Calculations on SrAuSn3 in I4mm with PET-OMat-S (machine-learned potential) yield an elastic constant C44 of 0.62 GPa and a Poisson's ratio (Hill average) of 0.470.